Calculated properties

4H-carborundum in P6_3mc, hexagonal, complex formed by the N interstitial and a C self-interstitial, 4H polytype, charge +1, Cs symmetry, local vibrational mode: the 2nd highest of 5 / RPBE at r2SCAN's lattice / mode frequency (harmonic): 1366 cm-1
gaseous Sn(iPr)(NMe2), name: (dimethylamido)(isopropyl)tin / binary-encounter-Bethe (BEB) theory on Hartree-Fock orbitals with an ωB97M-V threshold (remark: not checked against measurements) / rate coefficient for ionization by electron impact (Maxwell–Boltzmann distribution, k_BT_e = 2 eV): 1.1e-15 m³/s / rate coefficient for ionization by electron impact (Maxwell–Boltzmann distribution, k_BT_e = 3 eV): 6.4e-15 m³/s / rate coefficient for ionization by electron impact (Maxwell–Boltzmann distribution, k_BT_e = 5 eV): 3.4e-14 m³/s / rate coefficient for ionization by electron impact (Maxwell–Boltzmann distribution, k_BT_e = 10 eV): 1.5e-13 m³/s
an isolated pair of neutral Ne and Na atoms, lowest electronic state found, relative to the separate atoms / scalar-relativistic CCSD(T) (remark: not checked against measurements) / interatomic potential at 0.1 Å: 8369.0 eV / interatomic potential at 0.125 Å: 5875.7 eV / interatomic potential at 0.15 Å: 4343.2 eV / interatomic potential at 0.2 Å: 2630.1 eV / interatomic potential at 0.25 Å: 1712.3 eV / interatomic potential at 0.3 Å: 1148.8 eV
a-Ga2O3, Ga atom (neighbours O at 1.84, 1.89, 1.91, 1.91 and 2.30 Å; nearest metal Ga at 2.79 Å; 4.67 Å from the defect) at an O vacancy holding one H (charge 0; as H on metal; the missing O was bonded to 3 Ga; nearest metals Ga at 1.7 Å, Ga at 2.0 Å, Ga at 2.2 Å, Ga at 3.0 Å and Ga at 3.4 Å) / HSE06 on r2SCAN geometries (remark: not checked against measurements; a learned potential made the glass; this method's Ga and In couplings were 30 to 70% too small in two measured radicals; the isotropic part lacks core polarization; this form is never the stable one in HSE06) / a_iso for ⁶⁹Ga: 82.0 MHz / principal value of A(⁶⁹Ga) with the smallest magnitude: 79.0 MHz / gallium-69 principal hyperfine parameter A of intermediate magnitude: 79.0 MHz / principal value of A(⁶⁹Ga) with the largest magnitude: 88.0 MHz
Sc-rich antiphase boundary on (1 0 1) with displacement vector 1/2[1 -1 0] in L12 Al3Sc / r2SCAN + Landauer transport (remark: this method missed its lab check on pure metals' clean boundaries) / resistance-area product: 1.33 fΩ m² / average reflection probability R: 43.3 % / G/A (Landauer): 0.3247 ×10¹⁵ S/m²
amorphous 2:2:1 indium-gallium-zinc oxide, O atom (bonded to 2 In and 1 Ga; 2.80 Å from the defect) at interstitial H (charge -1; as H on metal; nearest metals In at 1.8 Å, Ga at 2.7 Å, In at 2.9 Å, Ga at 3.3 Å and Ga at 3.7 Å) / DFT (r2SCAN) (remark: such values missed their lab check; a learned potential made the glass; usually not the lowest form at this charge; includes a lasting rearrangement of the glass) / ¹⁷O quadrupole coupling C_Q (eQV_zz/h): 4.36 MHz / EFG asymmetry parameter η: 0.44
zinc(II) oxide, complex formed by a Zn vacancy and an In atom occupying a Zn lattice site, charge +1, spin 1, about Cs symmetry, nucleus: O with 3 Zn at 1.91 to 1.94 Å, 3.56 Å from the atom with the most spin / r2SCAN on HSE06 geometries (remark: in a test radical the isotropic part was over 25% off the all-electron value) / ¹⁷O A_iso: -5.80 MHz / axial component of the ¹⁷O hyperfine tensor, (A∥ − A_iso)/2: -5.89 MHz
zinc metal in P6_3/mmc, hexagonal, slip by 1/3[1-100] on the (0001) plane / DFT (r2SCAN) / slip vector magnitude: 1.504 Å
non-crystalline Si3N4 functionalized with NH2 at 4.3 groups/nm² and NH at 4.3 groups/nm², C atom (bonded to 3 H and C) of intact adsorbed BuNH2, θ = 0.86 nm⁻² / r2SCAN ΔSCF on r2SCAN+rVV10 geometries (remark: not checked against measurements; one small patch, and a learned potential made the glass; the surface is metastable, as it has a lower form; a bond of the surface opens) / core-level C 1s binding-energy shift (relative to C bonded to 3 H and C in gaseous BuNH2): -0.46 eV / initial-state part of the C 1s shift (relative to C bonded to 3 H and C in gaseous BuNH2): 0.30 eV / final-state (screening) part of the C 1s shift (relative to C bonded to 3 H and C in gaseous BuNH2): -0.76 eV
a-In2O3, O atom (bonded to 3 In; 3.98 Å from the defect) at interstitial H (charge +1; as a hydroxyl; nearest metals In at 2.7 Å, In at 2.7 Å, In at 2.8 Å, In at 3.1 Å and In at 3.3 Å) / HSE06 on r2SCAN geometries (remark: such values missed their lab check; a learned potential made the glass; includes a lasting rearrangement of the glass) / ¹⁷O quadrupole coupling C_Q (eQV_zz/h): 4.83 MHz
Ni in place of one Al atom 2.2 Å below the Al/Rh-terminated RhAl(110) surface / r2SCAN+rVV10 on rescaled rev-vdW-DF2 geometries (remark: the same calculation in rev-vdW-DF2 missed its lab check on pure metals) / E_f(Ni_Al) referenced to solid Al and FM bulk Ni: 2.50 eV / segregation energy E_seg with respect to the same type of site at a depth of 4.3 Å (negative if this site is favoured): 0.10 eV
GeHF + F⁻ channel of DEA to gaseous GeHF2 / CCSD(T)//ωB97X-D3(BJ) (remark: not checked against measurements) / thermodynamic energy threshold E_thr at 0 K: 0.48 eV
elemental silicon, complex formed by a monovacancy and substitutional Se, net charge +1, electron spin 1/2, roughly Cs local symmetry / PBEsol on HSE06 geometries / total net spin on selenium atoms: 0.01 electrons / total net spin on silicon atoms: 0.99 electrons
the gas-phase dissociation Ga(O2CH)3 → Ga(O2CH)2 + O2CH / PBE0-D3(BJ)//ωB97X-D3(BJ) (remark: not checked against measurements) / bond dissociation energy (BDE) at 0 K: 4.36 eV
amorphous In-Ga-Zn oxide (In:Ga:Zn = 10:1:1), O atom (neighbours Zn at 1.94 Å (which has 4 O), In at 2.05 Å (5 O), In at 2.12 Å (6 O); 3.88 Å from the defect) at an O vacancy holding one H (charge -1; as H on metal; the missing O was bonded to 4 In; nearest metals In at 2.2 Å, In at 2.2 Å, In at 2.2 Å, In at 2.3 Å and In at 3.6 Å) / HSE06 on r2SCAN geometries (remark: such values missed their lab check; a learned potential made the glass; it may ionize in a larger cell; metals trap two of the electrons, and in HSE06 such forms are almost never as stable as charge +1; the sign means little, as η is near 1) / ¹⁷O quadrupole coupling C_Q (eQV_zz/h): -2.36 MHz / EFG asymmetry parameter η: 0.91
reactant complex of the gas-phase abstraction Ru(PhEt)(chd) + OH → Ru(cyclo[C(CHCH3)CHCHCHCHCH])(chd) + H2O, doublet; PhEt: ethylbenzene, chd: 1,3-cyclohexadiene / ωB97X-D3(BJ) / d(C–H) for the bond broken by the reaction: 1.10 Å / Mayer bond order of the C–H bond broken in the reaction: 0.94 / d(O–H) for the bond formed by the reaction: 2.62 Å / bond order (Mayer) of the O–H bond formed on going from reactants to products: 0.00
bare RuAl(110), surface Ru atom (bonded to H, 6 Al and 4 Ru; 0.1 Å above the adsorbate-free surface's top heavy atom) beside reacted SiH2(NMe2)2 (split into C4H12N2Si (on Al and Ru) and 2 × H (on Ru)), coverage 1.00 per nm² / PBEsol ΔSCF on r2SCAN+rVV10 geometries (remark: its lab check passed, but had no case like this; its calibration, in a metal, may not carry over; other products may be lower) / Ru 3d5/2 binding energy (referenced to the Fermi level, calibrated to one measured line): 278.61 eV
fluorinated monoclinic ZrO2(-111), with 18.0 F per nm², etch step *ZrF5 + HF(g) → *ZrF5-F + H (on 1 O) (HF splitting its H-F bond), 1.33 nm² supercell / r2SCAN+rVV10 (remark: the surface is metastable, as it has a lower form) / change in zero-point energy from the adsorbed reactant to the transition state: 0.01 eV / zero-point vibrational energy (ZPVE) contribution to the transition state energy relative to isolated reactants: 0.09 eV / ZPE(adsorbed reactant state) − ZPE(separated reactants): 0.08 eV
ordered Hf0.5Zr0.5O2 in Cmmm, orthorhombic, B atom occupying an O lattice site, at the 4j Wyckoff position with 2 Hf and 1 Zr nearest neighbors at an average distance of 2.10 Å / DD-RSH-CAM / nearest-neighbour distance dNN of B (neighbour: Zr), charge -3: 2.14 Å / off-center displacement of B (charge state -3): 0.72 Å
bare Ru(0001) against SiOCH (modelled by methylated amorphous SiO2 with 2.8 Si-CH3 and 1.4 OH per nm²), initial uptake of bis(ethylcyclopentadienyl)ruthenium after the inhibitor benzenethiol (100 Pa; a full layer wherever it stays), 10 Pa precursor partial pressure / transition-state theory on rev-vdW-DF2//r2SCAN+rVV10 (no better than guessing on published processes) (remark: this method missed its lab check on sticking probabilities; first steps on ideal surfaces, not a film's selectivity; one patch of a glass that a learned potential made; the limits are for a further step that takes 1 s or no time; the slab may have a lower form; this approach missed its lab check on selectivity; uptake on Ru(0001) is rough; uptake on SiOCH may be too high) / lower bound on log10(r_uptake on Ru(0001) / r_uptake on SiOCH) at 150 °C: -15.2 / lower bound on log10(r_uptake on Ru(0001) / r_uptake on SiOCH) at 250 °C: -11.0 / lower bound on log10(r_uptake on Ru(0001) / r_uptake on SiOCH) at 350 °C: -10.0 / upper limit of log10 of the uptake rate on Ru(0001) over that on SiOCH at 150 °C: -4.5 / upper limit of log10 of the uptake rate on Ru(0001) over that on SiOCH at 250 °C: -4.8 / upper limit of log10 of the uptake rate on Ru(0001) over that on SiOCH at 350 °C: -4.7
a-In-Ga-O (cation ratio In:Ga = 1:1), Ga atom (bonded to 4 O at 1.85 to 1.90 Å), defect-free, melt-quenched sample 1 / r2SCAN with semicore states (remark: such values missed their lab check; a learned potential made the glass) / ⁷¹Ga NMR quadrupolar coupling parameter C_Q: -16.7 MHz
the reactant complex of the gas-phase reaction Hf(CH3O)3Cp + Si(OH)2(OSiH3)2 → Hf(OSi(OH)(OSiH3)2)(CH3O)3 + CpH, singlet; second reactant: a molecular model of a geminal silanol; surface modeled: silica / PW6B95-D3(BJ)//ωB97X-D3(BJ) (remark: not checked against measurements) / 298 K enthalpy referenced to the isolated reactants: -62.2 kJ mol⁻¹
aqueous oxidation of the Si-H bond of SiH(SiH3)2-H (a cluster model of silicon) by H2O2 with NH3, 3 additional explicit water molecules, 1 M preassociated etchant, stepwise oxidation / ωB97M-V/SMD//B3LYP-D4 (remark: this method missed its lab check) / Eel(reactant complex) − Eel(separated reactants): -25.6 kJ mol⁻¹ / electronic energy of the first transition state (Si-O bond formation) relative to the separated reactants: 2.6 kJ mol⁻¹ / ΔE_elec of the intermediate (adduct) vs. separated reactants: -7.9 kJ mol⁻¹ / electronic energy of the second transition state relative to the separated reactants (H-O forms, Si-H breaks and O-O breaks): 57.0 kJ/mol / electronic energy of the post-reactive complex measured from the reactants at infinite separation: -443.4 kJ mol⁻¹
O vacancy in a stack of orthorhombic Hf0.5Zr0.5O2 between TiN(111) electrodes, site coordinated to 2 Hf and 3 Ti, 1.4 Å from the electrode's surface plane at interface 2, 6.3×10¹³ cm⁻² / LAK (remark: one site in one model) / number of electrons donated to the metal gate by the defect, Bader partitioning: 0.70
amorphous 2:3:1 indium-gallium-zinc oxide, O atom (bonded to 1 In and 2 Ga; to 2 In and 1 Ga without the defect; 3.11 Å from the defect) at an O vacancy holding one H (charge +1; as H on metal; the missing O was bonded to 1 In, 2 Ga and 1 Zn; nearest metals Ga at 2.0 Å, Ga at 2.2 Å, Zn at 2.2 Å, In at 2.6 Å and Ga at 2.9 Å) / HSE06 on r2SCAN geometries (remark: such values missed their lab check; a learned potential made the glass; includes a lasting rearrangement of the glass) / ¹⁷O quadrupole coupling C_Q (eQV_zz/h): 5.00 MHz
SiCl4/AlN(0001) with NH2 and NH3 on the top-layer Al atoms in a 3:1 ratio, 1.00 intact molecules per nm² / HSE06-D3//r2SCAN+rVV10 (remark: not checked against measurements; the slab has an unscreened polarization field; at best metastable, as a reacted form is lower in r2SCAN+rVV10) / adsorption energy E_ads (negative = exothermic): -0.47 eV
intermediate of the gas-phase ligand exchange Ir(acac)(CO)2 + SiH2Cl2 → IrCl(CO)2 + SiH2ClOC(CH3)(CHC(CH3)(O)), singlet, with both the old and the new bonds; acac: acetylacetonate / PBE0-D3(BJ)//ωB97X-D3(BJ) (remark: not checked against measurements) / 298 K enthalpy referenced to the isolated reactants: 82.1 kJ mol⁻¹
gaseous SiCl(OH)2, name: chlorodihydroxosilicon / CCSD(T)//ωB97X-D3(BJ) (remark: not checked against measurements) / VIE: 8.59 eV / adiabatic IE: 7.12 eV / vertical EA: 1.09 eV / adiabatic electron affinity: 2.05 eV / first VDE of the corresponding monoanion: 3.29 eV
zinc-blende Si0.5Ge0.5, Pd atom occupying a Si lattice site, ordered compound, not a random alloy, M_tot(q = -1) = 1 μB, M_tot(q = -2) = 0 μB / hybrid DFT (HSE06) (remark: the spin is unsure; such values missed their lab check) / Franck–Condon shift dFC in charge state -1, from the geometry of charge state -2: 0.17 eV / HR factor, q = -1, starting at the q = -2 geometry: 16 / effective mode energy in charge state -1, one-dimensional -1/-2 configuration coordinate: 11 meV / Franck–Condon shift dFC in charge state -2, from the geometry of charge state -1: 0.11 eV / HR factor, q = -2, starting at the q = -1 geometry: 13 / effective mode energy in charge state -2, one-dimensional -1/-2 configuration coordinate: 8 meV
interstitial H near SiO2 on polar GaN faces, a-SiO2 on N-face GaN(000-1), interface 2, 0.1 Å into the SiO2, q = +1: bonded to 1 N, q = -1: bonded to 1 Si / DFT (r2SCAN) (remark: one site in one model; a metastable level in HSE06; the H stays a proton, with its electrons on the stack's own atoms; the same calculation in HSE06 missed its lab check) / thermodynamic charge-state transition energy (0/-1) from the valence band top of GaN: 2.19 eV
a free-standing (001) film of 6 cation layers cut from monoclinic (P21/c) HfO2, 2×1 cell, bare / r2SCAN+rVV10 (remark: not checked against measurements) / interlayer spacing between cation layers 1 and 2 (numbered from the surface, averaged over both faces): 2.631 Å / interlayer spacing between cation layers 2 and 3 (numbered from the surface, averaged over both faces): 2.624 Å / interlayer spacing between cation layers 3 and 4 (numbered from the surface, averaged over both faces): 2.618 Å
three-step thermal ALD of Ru on the Ru(0001) surface with sequential RuOF4, NH3 and H2 exposures, doses: 10 Pa for 2 s then 100 Pa for 10 s then 100 Pa for 10 s, with 5 s purges / a mean-field microkinetic model on rev-vdW-DF2 (worse than guessing on published processes) (remark: this model missed its lab check; depends on steps whose barriers are unknown; no growth of Ru, with solid RuO2 favoured; that may be false, as this functional puts deposition too far uphill; not yet steady; the outcome rests on a by-product's vapour pressure, which is very unsure) / net Ru GPC at 100 °C: 0.034 atoms/nm²